DFT results

amorphous form of InGaZnO4, O atom (neighbours Ga at 1.90 Å (which has 3 O), In at 2.12 Å (5 O), In at 2.12 Å (5 O); 3.16 Å from the defect) at an O vacancy holding one H (charge -1; as H on metal; the missing O was bonded to 2 In and 1 Ga; nearest metals In at 1.9 Å, In at 2.5 Å, Ga at 3.1 Å, Ga at 3.7 Å and Ga at 3.8 Å) by LAK ΔSCF on r2SCAN geometries (remark: not checked against measurements; a learned potential made the glass; it may ionize in a larger cell; metals trap two of the electrons, and in HSE06 such forms are almost never as stable as charge +1; without the cell's charged background, about 0.2 eV higher per unit of positive charge) → ΔE_B(O 1s) with respect to the pristine-film O average -0.87 eV
amorphous indium-zinc oxide (1:3 In:Zn), O atom (neighbours Zn at 1.98 Å (which has 4 O), Zn at 2.00 Å (4 O), Zn at 2.06 Å (4 O), Zn at 2.09 Å (4 O)), defect-free, quenched sample 1 by LAK ΔSCF on r2SCAN geometries (remark: not checked against measurements; a learned potential made the glass) → ΔE_B(O 1s) with respect to the pristine-film O average -0.10 eV
monoclinic HfO2(001) on amorphous SiO2, O atom (bonded to 1 Si at 1.61 Å and 2 Hf at 2.26 to 2.29 Å; 4.7 Å from the defect's centre; 0.2 Å into the monoclinic HfO2 from the interface) at an O vacancy with 2 La in place of 2 Hf beside it (charge 0; 0.9 Å into the monoclinic HfO2 from the interface) in a stack by HSE06 ΔSCF (remark: atoms' shifts narrowly missed their lab check; one small model of the interface; includes a wider rearrangement of the stack) → O 1s core-level shift (CLS) referenced to the mean binding energy within the m-HfO2 in the absence of the defect 0.62 eV
amorphous Al2O3 film on amorphous SiO2, O atom (bonded to 2 Si at 1.62 to 1.63 Å with an angle of 135°; 6.1 Å into the amorphous SiO2 from the interface) in a stack by PBEsol ΔSCF on HSE06 geometries (remark: atoms' shifts narrowly missed their lab check; one small model of the interface; includes this model's interface dipole) → O 1s CLS vs. mean BE inside a-Al2O3 0.69 eV, initial-state ΔBE(O 1s) vs. mean line in the a-Al2O3 interior 0.04 eV, final-state part of the O 1s CLS (vs. a-Al2O3 interior mean) 0.65 eV
amorphous indium-gallium oxide (1:1 In:Ga), O atom (neighbours In at 2.11 Å (which has 5 O), In at 2.14 Å (6 O), In at 2.19 Å (5 O), In at 2.55 Å (5 O); 3.18 Å from the defect) at an O vacancy holding one H (charge +1; as H on metal; the missing O was bonded to 3 In; nearest metals In at 2.0 Å, In at 2.2 Å, In at 2.5 Å, Ga at 3.4 Å and In at 3.4 Å) by r2SCAN ΔSCF (remark: not checked against measurements; a learned potential made the glass; without the cell's charged background, about 0.2 eV higher per unit of positive charge) → ΔE_B(O 1s) with respect to the pristine-film O average 0.08 eV
amorphous In-Ga-Zn-O (In:Ga:Zn = 2:1:1), O atom (neighbours Ga at 1.92 Å (which has 5 O), In at 2.02 Å (5 O), In at 2.03 Å (6 O); 3.75 Å from the defect) at an O vacancy (charge 0; the missing O was bonded to 2 In, 1 Ga and 1 Zn; nearest metals Zn at 1.4 Å, In at 2.3 Å, In at 2.4 Å, Ga at 2.4 Å and Zn at 3.5 Å) by LAK ΔSCF on r2SCAN geometries (remark: not checked against measurements; a learned potential made the glass; it may ionize in a larger cell) → ΔE_B(O 1s) with respect to the pristine-film O average -0.49 eV
Ti3AlC(001)/m-HfO2(001)/Ti3AlC(001) stack, O atom (bonded to 3 Hf at 2.05 to 2.19 Å and 1 La at 2.55 Å; bonded to the added La; 4.2 Å into the monoclinic HfO2(001) from the electrode's outer plane) at La on Hf's site (2.8 Å into the monoclinic HfO2(001) from the electrode's outer plane) in a stack by PBEsol ΔSCF on r2SCAN geometries (remark: atoms' shifts narrowly missed their lab check; one small model of the interface; the stack's own moments are left out; the shift's zero is unsure by a few tenths of an eV) → binding-energy shift of the O 1s photoelectron line from its mean position in defect-free m-HfO2(001) at 3–5.5 Å from the metal -0.08 eV, O 1s binding-energy shift excluding final-state screening, referenced to the average 3 to 5.5 Å from the metal in monoclinic HfO2(001) without the defect -0.10 eV, final-state binding-energy shift ΔE_final of O 1s w.r.t. the site average in pristine m-HfO2(001) at a distance of 3 to 5.5 Å from the metal 0.02 eV
clean α-Al2O3(0001) slab, O atom (bonded to O and Al of the surface) of adsorbed atomic O, coverage 0.73 per nm² by HSE06 ΔSCF on r2SCAN+rVV10 geometries (remark: not checked against measurements; less sure, as electrons probably drifted into a level that the hole pulls down) → O 1s chemical shift referenced to the oxygen atom bonded to 2 H in the free H2O molecule -2.98 eV
amorphous Ga-Zn oxide (Ga:Zn = 5:1), O atom (neighbours Ga at 1.80 Å (which has 4 O), Ga at 1.82 Å (5 O), Ga at 2.26 Å (5 O); 2.73 Å from the defect) at interstitial H (charge -1; as H on metal; nearest metals Ga at 1.7 Å, Ga at 2.0 Å, Ga at 2.2 Å, Ga at 2.7 Å and Ga at 2.9 Å) by HSE06 ΔSCF on r2SCAN geometries (remark: not checked against measurements; a learned potential made the glass; usually not the lowest form at this charge; without the cell's charged background, about 0.2 eV higher per unit of positive charge) → ΔE_B(O 1s) with respect to the pristine-film O average -0.55 eV
atomistic model 2 of the all-amorphous SiO2-on-InGaZnO4 stack, O atom (bonded to 2 Si at 1.67 to 1.71 Å and 1 Zn at 2.21 Å; 0.5 Å into the amorphous SiO2 from the interface) in a stack by HSE06 ΔSCF (remark: atoms' shifts narrowly missed their lab check; one small model of the interface; includes this model's interface dipole) → O 1s CLS vs. mean BE inside a-InGaZnO4 2.26 eV
a-SiO2/β-Ga2O3(010), O atom (bonded to 3 Ga at 1.84 to 1.93 Å; 5.5 Å into the β-Ga2O3 from the interface) in a stack by HSE06 ΔSCF (remark: atoms' shifts narrowly missed their lab check; one small model of the interface) → O 1s binding energy shift with respect to the average peak position within the β-Ga2O3 -0.24 eV
cuprite (copper(I) oxide), H(i), charge +1, atom: O with 1 H at 0.99 Å and 3 Cu at 1.89 to 1.90 Å, 1.0 Å from the defect by HSE06 ΔSCF on r2SCAN geometries (remark: such values missed their lab check; r2SCAN's shift here is over 100% off that measured for like bonds) → ΔBE(O 1s) vs. defect-free bulk 2.08 eV
amorphous HfO2 film on amorphous Al2O3, O atom (bonded to 2 Al at 1.87 to 1.89 Å and 2 Hf at 2.19 Å; 0.3 Å into the amorphous HfO2 from the interface) in a stack by PBEsol ΔSCF on HSE06 geometries (remark: atoms' shifts narrowly missed their lab check; one small model of the interface) → O 1s CLS vs. mean BE inside a-HfO2 0.60 eV, initial-state ΔBE(O 1s) vs. mean line in the a-HfO2 interior 0.06 eV, final-state part of the O 1s CLS (vs. a-HfO2 interior mean) 0.54 eV
amorphous In-Ga-Zn-O (In:Ga:Zn = 3:1:2), O atom (of a hydroxyl; neighbours Zn at 2.00 Å (which has 4 O), In at 2.10 Å (5 O), Zn at 2.47 Å (4 O); H at 0.978 Å; 0.98 Å from the defect) at interstitial H (charge -1; as a hydroxyl; nearest metals In at 2.4 Å, In at 2.5 Å, Ga at 2.6 Å, Zn at 2.7 Å and Zn at 2.8 Å) by r2SCAN ΔSCF (remark: a learned potential made the glass; metals trap two of the electrons, and in HSE06 such forms are almost never as stable as charge +1; without the cell's charged background, about 0.2 eV higher per unit of positive charge) → ΔE_B(O 1s) with respect to the pristine-film O average 0.79 eV
clean TiN(100) surface, O atom (bonded to C, and to Ti of the surface; accepting an H bond from O) of intact adsorbed hexafluoroacetylacetone (enol), coverage 0.86 per nm² by r2SCAN ΔSCF on r2SCAN+rVV10 geometries (remark: not checked against measurements; at best metastable, as a reacted form is lower) → core-level O 1s binding-energy shift (relative to O bonded to C in gaseous Hhfac, after adding the adsorbate-free surface's work function) -4.63 eV, initial-state part of the O 1s shift (relative to O bonded to C in gaseous Hhfac, after adding the adsorbate-free surface's work function) -2.28 eV, final-state (screening) part of the O 1s shift (relative to O bonded to C in gaseous Hhfac, after adding the adsorbate-free surface's work function) -2.35 eV
monoclinic zirconium dioxide [P21/c], Si(Zr)–O(i) center, charge 0, atom: O with 1 O at 1.46 Å, 1 Si at 1.75 Å and 1 Zr at 2.44 Å, part of the defect by PBEsol ΔSCF on r2SCAN geometries (remark: such values missed their lab check) → O 1s core-level shift with respect to the site-averaged pristine bulk value 2.06 eV